Computed values

crystal; symmetry; system; functional; density of electronic states g(E) within roughly 0.4 eV on either side of the Fermi level [states/eV per atom]
Hf12Ta8Ga11Ge; Amm2; -; PBEsol; 0.508
Ti2Rh; I4/mmm; Cu substituting for Ti, 1 in 18; rMS-RPBEl; 0.764
LaNiBi; P6₃/mmc, No. 194; Bi-site Sb (Sb_Bi), 1 in 12; r2SCAN+rVV10; 0.475
Cr₂Rh; Fd-3m, No. 227; -; optB88-vdW; 0.896